| crystal | system | theory | remark | In 3d core-level shift (CLS) from the mean In binding energy in the pristine film [eV] |
|---|---|---|---|---|
| amorphous In-Ga-Zn oxide (In:Ga:Zn = 3:2:1) | In atom (neighbours O at 2.10, 2.13, 2.14 and 2.34 Å; H at 1.77 Å; nearest metal Zn at 2.93 Å; 1.77 Å from the defect) at an O vacancy holding one H (charge -1; as H on metal; the missing O was bonded to 2 In, 1 Ga and 1 Zn; nearest metals Ga at 1.6 Å, In at 2.1 Å, In at 2.2 Å, Zn at 2.9 Å and Zn at 3.0 Å) | HSE06 ΔSCF on r2SCAN geometries | not checked against measurements; a learned potential made the glass; it may ionize in a larger cell; metals trap two of the electrons, and in HSE06 such forms are almost never as stable as charge +1; without the cell's charged background, about 0.2 eV higher per unit of positive charge | -0.40 |